First-principles data

formula & case & functional & remark & bond length Cl-Au (to the surface) [Å] & height above the adsorbate-free surface's top heavy atom [Å] \\
\hline
bare Au(111) & Cl atom (bonded to 3 Au of the surface) of the adsorbed product of the step MoO2Cl2 → MoO2Cl* + Cl*, coverage 0.86 per nm² & r2SCAN+rVV10 & the real surface's full reconstruction is left out; the product may have lower forms & 2.62 & 1.8 \\